Relaxed structures from a DFT study of the gas-phase ligand exchange WH2Br3 + BH3 → WH3Br2 + BH2Br

They can include metastable forms and fragments. Learned potentials proposed many of the starting structures.

The reactants' complex (1 B, 3 Br, 5 H and 1 W atoms, doublet), relaxed in ωB97X-D3(BJ):
10
pbc="F F F"
W 0.575 0.377 -0.045
Br 0.375 2.246 1.497
Br 2.64 -0.3 1.08
Br 1.619 -0.09 -2.191
H -1.262 0.238 -0.581
H 0.059 1.636 -1.021
B -1.144 -0.827 0.139
H -0.656 -0.369 1.229
H -0.112 -1.389 -0.368
H -2.092 -1.522 0.26
